1. Ti$_4$AuIn$_3$ (P4/mmm, No. 123): HISS+SOC mean density of states in a window of roughly ±0.2 eV centred on E$_F$ 0.597 states/eV per atom
2. Ni$_5$InP (P4/mmm, No. 123): HSE mean density of states in a window of roughly ±0.2 eV centred on E$_F$ 0.131 states/eV per atom